DFT-PBEsol predicts that Mn₃Ni₂AgP₃ (Amm2, orthorhombic) ((001) in-plane biaxial strain of +0.8%) has a maximum first-shell bond length around silver of 2.801 Å and a strain perpendicular to the (001) plane of -0.918 %.

DFT-PBEsol predicts that Ag₅CuSn₂ (Pmm2, orthorhombic) ((001) in-plane biaxial strain of +3%) has a maximum first-shell bond length around silver of 3.110 Å and a strain perpendicular to the (001) plane of -3.117 %.

DFT (r2SCAN) predicts that silver orthovanadate (C2/c, monoclinic) ((001) in-plane biaxial strain of -1.5%) (remark: doubtful: two programs disagree under PBEsol) has a maximum first-shell bond length around silver of 2.421 Å.

DFT-PBEsol predicts that W₃Ag₂ (Fmmm, orthorhombic) ((100) in-plane biaxial strain of +1.2%) has a maximum first-shell bond length around silver of 3.278 Å and a strain perpendicular to the (100) plane of -1.232 %.

DFT-PBE predicts that AgLiTa₂O₆ (Cmmm, orthorhombic) (P = 12 GPa) has a maximum first-shell bond length around silver of 2.690 Å and a (V − V0)/V0 of -6.429 %.

DFT-PBEsol gives copper silver sulfide (Cmcm, orthorhombic) a maximum first-shell bond length around silver of 2.416 Å.

DFT-PBEsol predicts that disilver sulfide (Cmcm, orthorhombic) ((001) in-plane biaxial strain of -1%) has a maximum first-shell bond length around silver of 2.610 Å and a strain perpendicular to the (001) plane of 1.891 %.

DFT-PBEsol gives Ag₃Cu₃Sn₂ (Pmm2, orthorhombic) ((001) in-plane biaxial strain of +2%) a maximum first-shell bond length around silver of 3.078 Å and a strain perpendicular to the (001) plane of -2.629 %.

DFT (r2SCAN) gives Cu₄Ag₂GaSn (Amm2, orthorhombic) a maximum first-shell bond length around silver of 3.135 Å.

DFT-PBEsol predicts that Cu₂AuAg (Pmm2, orthorhombic) ((001) in-plane biaxial strain of -0.5%) has a maximum first-shell bond length around silver of 2.784 Å and a strain perpendicular to the (001) plane of 0.547 %.

DFT-PBEsol gives Ag₂NiSn (Pmn2₁, orthorhombic) ((010) in-plane biaxial strain of -0.8%) a maximum first-shell bond length around silver of 2.947 Å and a strain perpendicular to the (010) plane of 1.226 %.

DFT-PBEsol gives WTaAg₂ (Imm2, orthorhombic) (P = 12 GPa) (remark: doubtful: the cells may differ in a second way, such as a distortion that only some of them made, so their differences needn't come from the stated change) a maximum first-shell bond length around silver of 3.475 Å and a (V − V0)/V0 of -6.351 %.

DFT-PBEsol gives Ag₃AuCu₂Sn₂ (Pm, monoclinic) ((010) in-plane biaxial strain of -1.5%) a maximum first-shell bond length around silver of 3.059 Å and a strain perpendicular to the (010) plane of 2.096 %.

DFT-PBEsol predicts that AgCu₂Sn (Amm2, orthorhombic) ((100) in-plane biaxial strain of -1%) has a maximum first-shell bond length around silver of 2.977 Å and a strain perpendicular to the (100) plane of 1.084 %.

DFT-PBEsol predicts that Pt₅AgCu₃Al₃ (P2/m, monoclinic) ((100) in-plane biaxial strain of -2%) has a maximum first-shell bond length around silver of 2.828 Å and a strain perpendicular to the (100) plane of 1.976 %.

DFT-PBEsol gives AgIn2Sn2 (Fmm2) (at 2 GPa) a maximum first-shell bond length around silver of 3.521 Å and a (V − V0)/V0 of -3.239 %.